Formula, Symmetry, Theory, Highest long-lived on-site d-electron moment in the paramagnetic (PM) phase [μ_B], Instantaneous d-shell moment (maximum over sites) [μ_B], Quasiparticle mass enhancement
TiV2MoN2, #44, PBEsol+DMFT, 0.289, 1.845, 1.304
TiTe, #187, PBEsol+DMFT, 0.128, 1.707, 1.269
TaMoS3Se, #26, PBEsol+DMFT, 0.127, 1.754, 1.067
ZrPdGa, #194, PBEsol+DMFT, 0.017, 0.795, 1.008